Calculated properties

[r2SCAN ΔSCF] 2H-MoS2, hydrogen interstitial defect (H(i)), 2H polytype, at the measured lattice, charge -1, atom: Mo with 6 S at 2.36 to 2.74 Å, 4.2 Å from the defect (remark: such values missed their lab check, which had only other elements): core-level Mo 3d binding-energy shift (relative to the perfect crystal) = -1.11 eV, initial-state part of the Mo 3d shift (relative to the perfect crystal) = -0.96 eV, final-state (screening) part of the Mo 3d shift (relative to the perfect crystal) = -0.15 eV